Computed values

We ran r²SCAN+rVV10 on tetragonal CsGaSnTe₄ (space group P4/n, #85) and found that its E_form is -0.57 eV atom⁻¹.